According to PET-OMat-S (machine-learned potential), Cd6S3Te2Se (space group P31m, trigonal) has a formation energy of -0.55 eV per atom. According to LAK, FeMo2Ni2 (space group C2/m, monoclinic) (remark: not the ground state; doubtful: it includes the strain energy of another functional's geometry) has a formation energy of 0.14 eV per atom. At the r2SCAN level, Ti2AlN (space group P63/mmc) shows a formation energy of -1.30 eV per atom. At the PBEsol level, Ti3W3Ir2 (space group Pmm2) shows a formation energy of -0.43 eV per atom. At the PBEsol level, AlB3Sb4 (space group P-43m, cubic) shows a formation energy of 0.43 eV per atom. According to r2SCAN, ordered Ca5Zn0.5Cd0.5O6 (space group C2/m, monoclinic) has a formation energy of -2.92 eV per atom. According to PBE+D3, ordered Mg0.5Zn0.5O (space group P4/mmm, tetragonal) (remark: doubtful: it includes the strain energy of another functional's geometry) has a formation energy of -2.05 eV per atom. At the PET-MAD-S 1.6 (machine-learned potential) level, In2GaAsSb2 (space group P3m1, trigonal) shows a formation energy of -0.27 eV per atom. At the rev-vdW-DF2 level, Hf2TiC3 (space group I4/mmm, tetragonal) (remark: doubtful: it includes the strain energy of another functional's geometry) shows a formation energy of -0.98 eV per atom. At the LDA level, CoPt3Ni2 (space group P4/mmm) (remark: doubtful: it includes the strain energy of another functional's geometry) shows a formation energy of -0.05 eV per atom. According to PBE, Y2LuScTa4O16 (space group C2) (remark: doubtful: it includes the strain energy of another functional's geometry) has a formation energy of -3.25 eV per atom. At the PBE level, RbNaTa4O12 (space group F-43m) shows a formation energy of -2.46 eV per atom. According to MACE-MPA-0 (machine-learned potential), GeSi5C5Sn (space group P3m1, trigonal) has a formation energy of 0.15 eV per atom. At the PBEsol level, ordered K2Zn0.5Cd1.5O3 (space group P1, triclinic) shows a formation energy of -1.23 eV per atom. At the MACE-MPA-0+D3(BJ) (machine-learned potential) level, ordered Hf0.75Zr0.25O2 (space group P1, triclinic) shows a formation energy of -3.73 eV per atom. At the optB86b-vdW level, Ti3ZrCrN5 (space group Cm, monoclinic) (remark: doubtful: it includes the strain energy of another functional's geometry) shows a formation energy of -1.65 eV per atom. According to SevenNet-0 (machine-learned potential), AlAsN2O (space group Cc) has a formation energy of -0.88 eV per atom. According to LDA, CoNiSnSi (space group P4mm, tetragonal) has a formation energy of -0.21 eV per atom. According to LDA, InGa2AlSbAs3 (space group Cm) has a formation energy of -0.25 eV per atom. According to LDA, Co6NiPdSi8 (space group R3) (remark: doubtful: it includes the strain energy of another functional's geometry) has a formation energy of -0.66 eV per atom. According to PET-OMAD-S (machine-learned potential), ordered TlIn0.75Ga0.25Se2 (space group P-42m, tetragonal) has a formation energy of -0.50 eV per atom. According to r2SCAN, K4CdAs2 (space group R-3m, rhombohedral) has a formation energy of -0.55 eV per atom. At the PET-MAD-S 1.6 (machine-learned potential) level, WPdSi (space group Pnma) (remark: doubtful: it relaxed to a cell whose proportions differ from the given one's by over 8%) shows a formation energy of -0.19 eV per atom. At the vdW-DF-cx level, PtCo2Si6 (space group Immm, orthorhombic) (remark: doubtful: it includes the strain energy of another functional's geometry) shows a formation energy of -0.47 eV per atom.